Calculated properties

[HSE] Mg2CdS3 (P-3m1): calculated energy band gap = 2.73 eV